Calculated properties

Q: What does r2SCAN give for Ga2AlAs2Sb (P3m1) (+1% uniaxial strain along [11-20])?
A: The a is 4.123 Å, the c is 10.10 Å, the ρ_calc is 4.861 g/cc, the mean nearest-neighbour (NN) spacing is 2.486 Å, the minimum first-shell coordination distance d_min of Ga is 2.448 Å and the longest Ga bond length in the first coordination shell is 2.584 Å.

Measurements on unstrained Cu2CoSnSe4 (tetragonal, I-42m) find a density of 5.66 g/cm³ (X-ray density).
Q: What does PBE give for copper cobalt tin selenide (C2, #5) (biaxial ε∥ = +1%, (001) plane)?
A: The a is 8.137 Å, the unit-cell edge length b is 11.53 Å, the c is 5.692 Å, the ρ_calc is 5.494 g/cc, the mean nearest-neighbour (NN) spacing is 2.438 Å and the minimum first-shell coordination distance d_min of Sn is 2.642 Å.

Q: What does PBEsol give for GaAlNP (P3m1, #156)?
A: The a is 3.459 Å, the c is 5.800 Å, the ρ_calc is 3.914 g/cc and the mean nearest-neighbour (NN) spacing is 2.058 Å.

Task: estimate the PBE result for Ni3ZnC (Pm-3m).
Answer: a 3.771 Å, ρ_calc 7.851 g/cc and mean nearest-neighbour (NN) spacing 2.042 Å

Q: What does r2SCAN give for Pt4Pd2GeSi2 (Immm, #71) (ε_[010] = +3%, uniaxial)?
A: The a is 3.881 Å, the unit-cell edge length b is 4.080 Å, the c is 18.07 Å, the ρ_calc is 13.02 g/cc, the mean nearest-neighbour (NN) spacing is 2.463 Å and the minimum first-shell coordination distance d_min of Ge is 2.519 Å.

Task: estimate the PBEsol result for HfW2MoN4 (P-6m2, #187) (ε_[0001] = +0.5%, uniaxial).
Answer: a 2.869 Å, c 11.61 Å, ρ_calc 14.01 g/cc, mean nearest-neighbour (NN) spacing 2.171 Å, minimum first-shell coordination distance d_min of Hf 2.271 Å and longest Hf bond length in the first coordination shell 2.271 Å

Q: What does PBE give for ordered In0.25Ga0.75N (Cm, #8) (biaxial ε∥ = +1%, (100) plane)?
A: The a is 12.18 Å, the unit-cell edge length b is 3.337 Å, the c is 5.801 Å, the ρ_calc is 6.072 g/cc, the mean nearest-neighbour (NN) spacing is 1.997 Å and the minimum first-shell coordination distance d_min of Ga is 1.949 Å.

Task: estimate the PBEsol result for B4N2AsP (P1, #1) (ε_[001] = +2%, uniaxial).
Answer: a 3.260 Å, unit-cell edge length b 5.117 Å, c 5.618 Å, ρ_calc 3.616 g/cc, mean nearest-neighbour (NN) spacing 1.622 Å and minimum first-shell coordination distance d_min of P 1.894 Å

Q: What does PBEsol give for PbSbS2Br (C2/m, #12) (ε_[100] = +1%, uniaxial)?
A: The a is 13.84 Å, the unit-cell edge length b is 3.968 Å, the c is 10.09 Å, the ρ_calc is 5.674 g/cc, the mean nearest-neighbour (NN) spacing is 2.717 Å and the minimum first-shell coordination distance d_min of Pb is 2.903 Å.

Q: What does r2SCAN give for MgVAsO6 (Cm, #8)?
A: The a is 9.540 Å, the unit-cell edge length b is 3.597 Å, the c is 6.578 Å, the ρ_calc is 3.723 g/cc, the mean nearest-neighbour (NN) spacing is 1.733 Å and the lattice angle β of the conventional cell is 103.4 deg.

Task: estimate the PBEsol result for Hf2CN (R-3m, #166) (biaxial ε∥ = +0.5%, (0001) plane).
Answer: a 3.235 Å, c 15.72 Å, ρ_calc 13.39 g/cc, mean nearest-neighbour (NN) spacing 2.277 Å, minimum first-shell coordination distance d_min of C 2.272 Å and longest C bond length in the first coordination shell 2.272 Å

Q: What does PBEsol give for Pd3Ni4 (R3m) (spins ferromagnetic)?
A: The a is 2.622 Å, the c is 43.69 Å, the ρ_calc is 10.61 g/cc and the mean nearest-neighbour (NN) spacing is 2.519 Å.

Task: estimate the rev-vdW-DF2 result for PtReSe4 (P3m1, #156) (1.5 GPa).
Answer: a 3.602 Å, c 11.14 Å, ρ_calc 9.248 g/cc and mean nearest-neighbour (NN) spacing 2.525 Å

Task: estimate the r²SCAN+D3(BJ) result for ZrSnS4 (P-3m1).
Answer: a 3.664 Å, c 11.76 Å, ρ_calc 4.109 g/cc and mean nearest-neighbour (NN) spacing 2.566 Å

Task: estimate the PBEsol result for AsCoO3 (P4mm) (at 6 GPa).
Answer: a 3.541 Å, c 3.942 Å, ρ_calc 6.110 g/cc, mean nearest-neighbour (NN) spacing 1.868 Å and mean As-site bond distance (CN = 4) 2.117 Å

Task: estimate the PBE result for HfZr2TiO8 (Cmm2).
Answer: a 6.811 Å, unit-cell edge length b 6.822 Å, c 6.372 Å, ρ_calc 6.022 g/cc, mean nearest-neighbour (NN) spacing 2.034 Å and minimum first-shell coordination distance d_min of Hf 2.082 Å

Q: What does PBE+U give for Gd5CuBi3 (P-62m, #189)?
A: The a is 9.442 Å and the c is 6.562 Å.

Task: estimate the PBE result for PbSi3C4 (P3m1) (+0.75% uniaxial strain along [11-20]).
Answer: a 3.247 Å, c 10.80 Å, ρ_calc 5.688 g/cc, mean nearest-neighbour (NN) spacing 1.925 Å, minimum first-shell coordination distance d_min of Pb 2.151 Å and longest Pb bond length in the first coordination shell 2.321 Å

Q: What does PBE give for CrTlIn2 (P42/mnm, #136)?
A: The a is 6.934 Å and the c is 7.879 Å.

In the lab, CaCuO2 (P4/mmm) shows a = 3.85, c = 3.16 Å (tetragonal).
Q: What does PBEsol give for CaCuO2 (P4/mmm, #123)?
A: The a is 3.824 Å, the c is 3.153 Å, the ρ_calc is 4.883 g/cc and the mean nearest-neighbour (NN) spacing is 2.054 Å.

Task: estimate the r2SCAN result for In3PAsSb (Cm) (+3% uniaxial strain along [100]).
Answer: a 14.94 Å, unit-cell edge length b 4.358 Å, c 6.153 Å, ρ_calc 5.265 g/cc, mean nearest-neighbour (NN) spacing 2.637 Å and minimum first-shell coordination distance d_min of P 2.583 Å

Q: What does PBEsol give for CoCu (P-6m2, #187)?
A: The a is 2.461 Å, the c is 4.184 Å, the ρ_calc is 9.269 g/cc and the mean nearest-neighbour (NN) spacing is 2.461 Å.

As measured, unstrained HfO2 (phase not stated) has a density of 10.2 g/cm³.
Task: estimate the PBE result for t-hafnia (biaxial ε∥ = +2%, (001) plane).
Answer: a 3.661 Å, c 5.191 Å, ρ_calc 10.05 g/cc, mean nearest-neighbour (NN) spacing 2.083 Å, minimum first-shell coordination distance d_min of O 2.083 Å and longest O bond length in the first coordination shell 2.083 Å

Q: What does PBE+D3(BJ) give for MoReS3Se (P3m1, #156)?
A: The a is 3.172 Å, the c is 24.31 Å, the ρ_calc is 7.172 g/cc and the mean nearest-neighbour (NN) spacing is 2.418 Å.